Simulation summary

At the DFT (PBEsol) level, 3C-SiC [F-43m] (+0.5% biaxial strain in the (111) plane) shows a lowest zone-center optical phonon frequency (negative if imaginary) of 779.0 cm-1.
At the DFT (PBEsol) level, magnesium telluride [No. 160] (remark: without LO-TO splitting) shows a highest-frequency Γ mode without LO–TO splitting of 270 cm-1.